Relaxed structures from a DFT study of O on C's site at the Frank partial of interstitial type in C (Fd-3m)

They can include metastable forms and reference structures, such as a clean host or a free molecule. Learned potentials proposed many of the starting structures, and made any amorphous part.

The defect in the dipole's cell (C623O, charge -2), relaxed in r2SCAN:
624
Lattice="13.1884 -13.3421 0.0001 13.2961 13.3421 0.0001 0 0 10.0687" pbc="T T T"
C 16.673 -8.158 0.004
C 16.701 -6.633 0.028
C 12.28 -6.466 0.006
C 9.332 -6.058 0
C 13.753 -5.97 0.02
C 9.316 -4.496 0.024
C 13.763 -4.436 0.045
C 10.792 -3.913 0.042
C 18.424 2.243 0.007
C 15.328 3.934 0.032
C 12.343 4.425 0.043
C 16.798 4.549 0.009
C 12.35 5.966 0.019
C 13.826 6.473 0.003
C 9.407 6.624 0.031
C 9.432 8.152 0.009
C 18.185 -6.262 0.051
C 18.21 -4.702 0.068
C 19.686 -4.337 0.072
C 15.249 -3.978 0.06
C 19.738 -2.769 0.094
C 15.26 -2.433 0.084
C 10.785 -2.344 0.073
C 16.732 -1.987 0.102
C 7.782 -1.937 0.081
C 12.29 -1.819 0.079
C 16.684 -0.425 0.09
C 12.306 -0.251 0.104
O 18.001 -0.125 0.137
C 13.81 0.253 0.097
C 13.834 1.824 0.074
C 9.323 1.922 0.123
C 10.827 2.389 0.091
C 15.351 2.354 0.061
C 6.37 2.74 0.09
C 10.847 3.954 0.062
C 6.424 4.318 0.071
C 7.901 4.685 0.068
C 7.925 6.246 0.052
C 9.33 0.307 0.186
C 7.853 -0.163 0.291
C 5.327 -0.897 1.008
C 3.872 -0.718 1.074
C 22.227 -0.708 1.117
C 3.862 0.716 1.096
C 22.191 0.732 1.101
C 20.715 0.907 1.068
C 2.526 1.26 1.147
C 12.985 -12.575 1.165
C 15.844 -10.584 1.207
C 11.577 -10.528 1.197
C 13 -10.009 1.209
C 8.635 -8.683 1.221
C 13.009 -8.495 1.235
C 10.088 -8.063 1.233
C 14.471 -8.016 1.249
C 7.14 -6.285 1.239
C 7.118 -4.736 1.243
C 4.118 -3.128 1.189
C 21.948 -3.118 1.238
C 23.441 -2.753 1.213
C 5.548 -2.382 1.181
C 23.564 -1.251 1.153
C 24.898 1.278 1.162
C 20.538 2.418 1.191
C 4.154 3.114 1.225
C 21.972 3.154 1.197
C 19.007 4.799 1.239
C 18.978 6.339 1.238
C 16.036 6.562 1.249
C 11.631 8.018 1.25
C 16.014 8.089 1.228
C 13.091 8.503 1.234
C 17.472 8.719 1.216
C 13.094 10.018 1.208
C 14.515 10.542 1.192
C 14.483 12.077 1.155
C 13.1 12.587 1.164
C 17.393 -8.73 1.26
C 18.913 -6.86 1.311
C 10.073 -6.53 1.255
C 14.49 -6.496 1.274
C 15.977 -6.065 1.291
C 11.541 -5.964 1.27
C 20.414 -4.952 1.313
C 15.999 -4.519 1.316
C 11.537 -4.417 1.295
C 17.495 -4.099 1.334
C 8.568 -4.026 1.287
C 13.027 -3.902 1.308
C 8.537 -2.412 1.328
C 13.037 -2.345 1.334
C 14.542 -1.86 1.345
C 10.037 -1.829 1.343
C 11.573 1.848 1.349
C 16.132 1.838 1.305
C 13.086 2.345 1.328
C 17.642 2.505 1.272
C 13.088 3.902 1.304
C 8.623 4.089 1.335
C 17.537 4.09 1.275
C 14.581 4.429 1.287
C 10.113 4.508 1.316
C 5.698 4.931 1.309
C 14.569 5.978 1.265
C 10.133 6.058 1.293
C 11.617 6.495 1.274
C 7.2 6.842 1.311
C 8.714 8.722 1.267
C 17.529 -2.508 1.373
C 14.567 -0.278 1.359
C 10.065 -0.233 1.406
C 16.084 0.213 1.367
C 11.564 0.275 1.373
C 7.087 2.093 1.42
C 8.586 2.498 1.372
C 19.058 -2.108 1.464
C 7.12 0.436 1.664
C 19.181 -0.682 1.956
C 5.729 -0.063 2.157
C 20.423 0.004 2.265
C 4.632 1.049 2.344
C 13.663 -12.064 2.426
C 3.352 -2.723 2.435
C 3.244 -1.237 2.364
C 21.519 -1.054 2.386
C 1.854 -0.75 2.401
C 24.245 -0.748 2.418
C 1.847 0.758 2.408
C 24.232 0.762 2.41
C 22.84 1.251 2.384
C 22.741 2.742 2.443
C 12.427 12.074 2.427
C 13.706 -10.527 2.461
C 10.857 -10.033 2.461
C 15.15 -10.048 2.472
C 10.833 -8.527 2.486
C 15.19 -8.55 2.502
C 16.673 -8.158 2.521
C 12.282 -7.988 2.499
C 7.874 -6.725 2.499
C 16.703 -6.633 2.546
C 12.282 -6.463 2.524
C 9.33 -6.063 2.518
C 13.758 -5.965 2.538
C 9.314 -4.499 2.542
C 6.381 -4.307 2.489
C 6.321 -2.753 2.477
C 21.255 -2.53 2.501
C 18.378 2.093 2.538
C 4.862 2.519 2.477
C 19.778 2.808 2.473
C 15.333 3.931 2.546
C 19.746 4.365 2.489
C 16.801 4.548 2.533
C 21.189 5.083 2.486
C 12.35 5.966 2.536
C 16.778 6.103 2.515
C 13.826 6.473 2.52
C 9.408 6.623 2.549
C 18.243 6.77 2.497
C 13.82 7.999 2.496
C 9.434 8.151 2.527
C 18.216 8.303 2.483
C 15.267 8.547 2.482
C 10.914 8.551 2.505
C 15.237 10.049 2.455
C 10.949 10.052 2.477
C 12.39 10.535 2.462
C 18.186 -6.262 2.569
C 18.217 -4.703 2.587
C 13.771 -4.427 2.562
C 19.702 -4.355 2.6
C 15.265 -3.963 2.578
C 10.792 -3.914 2.56
C 19.753 -2.798 2.634
C 15.289 -2.404 2.604
C 10.785 -2.344 2.591
C 7.782 -1.937 2.598
C 16.789 -1.944 2.631
C 12.293 -1.818 2.596
C 12.313 -0.251 2.618
C 13.825 0.253 2.611
C 13.842 1.822 2.585
C 9.323 1.922 2.639
C 15.363 2.349 2.565
C 10.828 2.389 2.607
C 6.37 2.74 2.608
C 10.847 3.953 2.579
C 6.424 4.318 2.589
C 12.344 4.424 2.56
C 7.901 4.685 2.586
C 7.926 6.246 2.57
C 16.82 -0.356 2.666
C 9.33 0.307 2.703
C 7.853 -0.163 2.808
C 18.311 -0.013 2.794
C 5.327 -0.897 3.525
C 3.872 -0.718 3.591
C 22.259 -0.711 3.648
C 3.861 0.716 3.613
C 22.233 0.729 3.627
C 20.781 0.893 3.56
C 12.987 -12.575 3.683
C 15.844 -10.584 3.724
C 11.579 -10.528 3.714
C 13.002 -10.008 3.726
C 8.634 -8.692 3.737
C 4.117 -3.127 3.707
C 23.448 -2.756 3.737
C 5.547 -2.382 3.699
C 23.583 -1.255 3.686
C 2.526 1.26 3.664
C 24.901 1.278 3.681
C 20.552 2.398 3.697
C 4.154 3.114 3.742
C 21.979 3.146 3.713
C 16.013 8.09 3.746
C 17.471 8.72 3.734
C 13.094 10.018 3.726
C 14.515 10.543 3.709
C 14.484 12.077 3.673
C 13.102 12.587 3.683
C 17.393 -8.73 3.777
C 13.011 -8.494 3.752
C 10.089 -8.066 3.75
C 14.472 -8.015 3.766
C 18.914 -6.861 3.83
C 10.072 -6.533 3.772
C 14.491 -6.494 3.791
C 7.137 -6.292 3.757
C 15.977 -6.064 3.808
C 11.542 -5.963 3.787
C 20.417 -4.957 3.835
C 7.117 -4.739 3.76
C 16.002 -4.516 3.832
C 11.538 -4.416 3.812
C 8.567 -4.029 3.804
C 13.031 -3.898 3.825
C 21.955 -3.12 3.757
C 8.536 -2.413 3.845
C 13.041 -2.341 3.849
C 16.109 1.842 3.83
C 13.088 2.345 3.843
C 17.603 2.459 3.805
C 13.088 3.902 3.82
C 17.545 4.073 3.797
C 14.58 4.427 3.802
C 10.113 4.508 3.834
C 18.999 4.781 3.757
C 5.698 4.93 3.826
C 14.568 5.977 3.781
C 10.133 6.058 3.81
C 18.976 6.332 3.756
C 11.617 6.495 3.791
C 16.036 6.563 3.768
C 7.201 6.84 3.835
C 11.632 8.018 3.768
C 13.091 8.503 3.751
C 8.717 8.72 3.788
C 17.492 -4.102 3.853
C 17.531 -2.514 3.892
C 10.037 -1.829 3.859
C 14.552 -1.848 3.861
C 14.572 -0.271 3.876
C 10.066 -0.233 3.922
C 16.084 0.232 3.891
C 11.566 0.275 3.887
C 11.574 1.847 3.864
C 7.087 2.093 3.937
C 8.587 2.498 3.889
C 8.623 4.089 3.853
C 19.029 -2.124 3.968
C 18.987 -0.443 4.231
C 7.12 0.436 4.181
C 5.729 -0.063 4.674
C 20.371 0.067 4.71
C 13.663 -12.064 4.945
C 3.244 -1.237 4.882
C 21.469 -1.047 4.887
C 1.853 -0.749 4.919
C 24.251 -0.749 4.943
C 1.846 0.758 4.927
C 24.239 0.762 4.934
C 4.632 1.049 4.861
C 22.851 1.252 4.906
C 13.706 -10.527 4.979
C 10.859 -10.032 4.978
C 15.15 -10.048 4.989
C 10.834 -8.527 5.003
C 15.19 -8.55 5.019
C 16.673 -8.158 5.038
C 12.283 -7.988 5.016
C 7.869 -6.732 5.015
C 12.283 -6.462 5.04
C 9.329 -6.067 5.035
C 6.38 -4.309 5.006
C 6.321 -2.753 4.993
C 3.352 -2.722 4.952
C 21.242 -2.522 5.011
C 4.862 2.518 4.995
C 22.745 2.741 4.962
C 19.786 2.777 4.992
C 19.731 4.342 5.004
C 16.801 4.538 5.049
C 21.188 5.071 5.002
C 16.778 6.101 5.029
C 13.825 6.473 5.036
C 18.242 6.768 5.012
C 13.819 8 5.013
C 9.434 8.151 5.046
C 18.216 8.302 4.999
C 15.266 8.55 4.999
C 10.915 8.55 5.025
C 10.95 10.051 4.998
C 15.236 10.051 4.972
C 12.391 10.535 4.983
C 12.431 12.074 4.951
C 16.702 -6.632 5.063
C 18.186 -6.262 5.086
C 13.76 -5.963 5.054
C 18.212 -4.702 5.104
C 9.313 -4.501 5.058
C 13.772 -4.423 5.079
C 19.689 -4.339 5.116
C 15.268 -3.957 5.094
C 10.792 -3.915 5.076
C 19.736 -2.763 5.145
C 15.291 -2.39 5.121
C 10.784 -2.345 5.107
C 7.781 -1.937 5.114
C 12.293 -1.818 5.111
C 12.309 -0.25 5.134
C 13.819 0.256 5.127
C 13.834 1.824 5.104
C 18.335 1.979 5.095
C 10.828 2.389 5.124
C 15.346 2.355 5.089
C 6.37 2.74 5.125
C 15.327 3.931 5.065
C 10.847 3.953 5.096
C 6.425 4.317 5.106
C 12.343 4.424 5.076
C 7.901 4.684 5.104
C 12.35 5.966 5.053
C 7.926 6.244 5.089
C 9.408 6.623 5.067
C 16.792 -1.928 5.151
C 16.788 -0.302 5.209
C 9.329 0.307 5.219
C 9.323 1.921 5.156
C 7.852 -0.163 5.324
C 18.256 0.169 5.346
C 5.327 -0.897 6.042
C 3.872 -0.718 6.109
C 3.862 0.716 6.131
C 22.214 0.731 6.136
C 20.761 0.909 6.074
C 12.986 -12.575 6.204
C 15.844 -10.585 6.242
C 11.579 -10.528 6.233
C 13.002 -10.008 6.243
C 4.117 -3.127 6.223
C 5.547 -2.382 6.215
C 23.563 -1.252 6.198
C 22.227 -0.707 6.157
C 2.526 1.26 6.182
C 24.899 1.278 6.203
C 20.552 2.406 6.223
C 21.981 3.149 6.231
C 17.471 8.721 6.249
C 13.094 10.018 6.244
C 14.515 10.543 6.228
C 14.483 12.077 6.193
C 13.101 12.587 6.204
C 8.634 -8.692 6.254
C 17.393 -8.73 6.294
C 13.011 -8.494 6.269
C 10.089 -8.065 6.267
C 14.472 -8.015 6.282
C 18.913 -6.861 6.346
C 10.072 -6.533 6.289
C 14.491 -6.495 6.308
C 7.136 -6.293 6.273
C 15.976 -6.064 6.324
C 11.541 -5.964 6.303
C 20.411 -4.948 6.35
C 7.116 -4.739 6.276
C 15.998 -4.516 6.348
C 11.537 -4.417 6.328
C 8.567 -4.029 6.321
C 13.029 -3.898 6.341
C 21.945 -3.114 6.273
C 23.44 -2.753 6.252
C 17.582 2.448 6.346
C 4.154 3.113 6.259
C 13.085 3.903 6.338
C 17.543 4.071 6.31
C 14.576 4.429 6.321
C 18.997 4.776 6.273
C 5.698 4.93 6.343
C 14.566 5.979 6.298
C 10.133 6.058 6.328
C 18.975 6.331 6.27
C 11.617 6.494 6.309
C 16.034 6.567 6.281
C 7.199 6.842 6.349
C 11.631 8.018 6.286
C 16.012 8.092 6.26
C 13.091 8.503 6.269
C 8.712 8.724 6.303
C 17.487 -4.103 6.368
C 17.521 -2.508 6.404
C 8.535 -2.413 6.362
C 13.037 -2.342 6.365
C 10.036 -1.83 6.376
C 14.544 -1.848 6.378
C 14.551 -0.27 6.396
C 10.063 -0.233 6.438
C 16.045 0.238 6.422
C 11.561 0.275 6.404
C 11.571 1.848 6.382
C 16.084 1.847 6.363
C 13.083 2.347 6.362
C 8.587 2.498 6.407
C 8.623 4.088 6.37
C 10.112 4.507 6.351
C 19.016 -2.106 6.466
C 7.087 2.093 6.455
C 18.968 -0.427 6.72
C 7.12 0.436 6.698
C 5.729 -0.063 7.191
C 20.348 0.074 7.228
C 3.245 -1.237 7.399
C 21.448 -1.04 7.405
C 1.854 -0.749 7.437
C 1.847 0.758 7.444
C 4.632 1.049 7.378
C 22.828 1.251 7.428
C 13.663 -12.064 7.463
C 13.705 -10.527 7.497
C 10.857 -10.033 7.495
C 15.15 -10.048 7.507
C 15.189 -8.55 7.536
C 10.833 -8.528 7.52
C 12.282 -7.989 7.533
C 7.87 -6.729 7.532
C 6.38 -4.308 7.522
C 6.321 -2.753 7.51
C 3.352 -2.722 7.47
C 21.232 -2.518 7.528
C 24.233 -0.747 7.459
C 24.223 0.762 7.453
C 4.862 2.518 7.512
C 22.74 2.742 7.482
C 19.786 2.789 7.514
C 19.733 4.351 7.521
C 21.188 5.076 7.519
C 16.775 6.108 7.537
C 18.241 6.771 7.526
C 13.819 7.999 7.531
C 18.216 8.303 7.514
C 15.267 8.548 7.516
C 10.912 8.552 7.541
C 15.236 10.05 7.49
C 10.945 10.053 7.514
C 12.387 10.536 7.499
C 12.421 12.075 7.467
C 16.673 -8.158 7.555
C 16.701 -6.634 7.579
C 12.282 -6.463 7.557
C 18.184 -6.263 7.602
C 9.329 -6.066 7.551
C 13.758 -5.965 7.571
C 18.207 -4.704 7.618
C 9.313 -4.5 7.575
C 13.768 -4.426 7.595
C 19.683 -4.336 7.626
C 15.262 -3.962 7.61
C 10.79 -3.915 7.593
C 15.281 -2.397 7.636
C 10.782 -2.345 7.623
C 7.782 -1.937 7.631
C 12.287 -1.819 7.628
C 13.798 0.253 7.644
C 13.827 1.826 7.625
C 18.325 1.997 7.623
C 10.827 2.389 7.642
C 15.342 2.359 7.618
C 6.37 2.74 7.642
C 15.323 3.937 7.583
C 10.846 3.954 7.613
C 6.424 4.318 7.623
C 12.342 4.425 7.594
C 16.795 4.557 7.557
C 7.901 4.685 7.62
C 12.349 5.966 7.571
C 7.925 6.246 7.605
C 13.825 6.473 7.554
C 9.406 6.624 7.583
C 9.431 8.153 7.562
C 19.725 -2.756 7.653
C 16.779 -1.937 7.663
C 12.3 -0.25 7.65
C 16.758 -0.307 7.715
C 9.329 0.307 7.737
C 9.323 1.921 7.674
C 7.852 -0.163 7.842
C 18.223 0.167 7.853
C 5.327 -0.897 8.559
C 3.873 -0.718 8.626
C 3.862 0.716 8.648
C 20.718 0.919 8.62
C 12.983 -12.575 8.719
C 11.576 -10.528 8.75
C 4.118 -3.127 8.74
C 5.548 -2.382 8.732
C 23.546 -1.248 8.716
C 22.198 -0.704 8.683
C 22.183 0.732 8.663
C 2.527 1.26 8.699
C 24.895 1.278 8.718
C 20.549 2.427 8.747
C 21.977 3.156 8.748
C 14.514 10.543 8.744
C 14.483 12.077 8.708
C 13.099 12.587 8.718
C 15.844 -10.584 8.759
C 13 -10.009 8.761
C 8.636 -8.683 8.772
C 17.393 -8.73 8.812
C 13.009 -8.496 8.786
C 10.088 -8.063 8.783
C 14.47 -8.017 8.799
C 10.073 -6.531 8.806
C 14.488 -6.498 8.825
C 7.139 -6.286 8.789
C 15.973 -6.069 8.841
C 11.54 -5.964 8.82
C 7.117 -4.737 8.792
C 11.536 -4.418 8.846
C 8.568 -4.027 8.838
C 21.943 -3.113 8.789
C 23.435 -2.751 8.767
C 4.154 3.114 8.776
C 17.529 4.094 8.804
C 14.577 4.43 8.84
C 19.003 4.796 8.787
C 14.567 5.979 8.816
C 10.133 6.058 8.844
C 18.976 6.338 8.784
C 11.617 6.495 8.826
C 16.035 6.565 8.798
C 11.631 8.018 8.802
C 16.013 8.09 8.778
C 13.09 8.503 8.786
C 8.71 8.725 8.819
C 17.472 8.72 8.767
C 13.093 10.018 8.76
C 18.912 -6.86 8.863
C 20.409 -4.947 8.864
C 15.992 -4.525 8.865
C 17.481 -4.112 8.882
C 13.024 -3.903 8.858
C 17.506 -2.534 8.915
C 8.536 -2.412 8.879
C 13.031 -2.347 8.881
C 14.53 -1.86 8.893
C 10.036 -1.829 8.894
C 14.529 -0.276 8.903
C 16.003 0.215 8.921
C 11.561 0.275 8.923
C 11.57 1.848 8.901
C 16.096 1.849 8.888
C 13.082 2.347 8.882
C 8.586 2.498 8.924
C 17.611 2.518 8.867
C 13.085 3.903 8.856
C 8.623 4.089 8.887
C 10.112 4.508 8.868
C 5.697 4.93 8.86
C 7.198 6.843 8.863
C 19.009 -2.126 8.969
C 10.064 -0.233 8.957
C 7.087 2.093 8.972
C 18.878 -0.453 9.219
C 7.121 0.436 9.215
C 5.73 -0.064 9.708
C 20.264 0.094 9.791
C 3.245 -1.238 9.916
C 21.421 -1.042 9.932
C 4.632 1.049 9.895
C 22.825 1.253 9.94
C 13.662 -12.064 9.978
C 13.705 -10.527 10.013
C 10.854 -10.033 10.013
C 15.15 -10.048 10.024
C 10.831 -8.528 10.038
C 7.88 -6.716 10.049
C 6.381 -4.307 10.04
C 6.322 -2.753 10.028
C 3.352 -2.723 9.986
C 21.232 -2.524 10.044
C 1.854 -0.75 9.952
C 24.238 -0.747 9.969
C 1.847 0.758 9.96
C 24.223 0.763 9.965
C 4.862 2.519 10.029
C 22.736 2.744 9.998
C 19.776 2.853 10.024
C 19.768 4.394 10.038
C 21.195 5.101 10.036
C 18.243 6.771 10.045
C 13.82 7.999 10.048
C 18.217 8.303 10.033
C 15.267 8.547 10.033
C 15.237 10.049 10.007
C 10.945 10.053 10.029
C 12.388 10.536 10.014
C 12.423 12.075 9.978
C 15.189 -8.55 10.053
C 12.28 -7.99 10.05
C 16.778 6.104 10.06
C 10.912 8.551 10.056
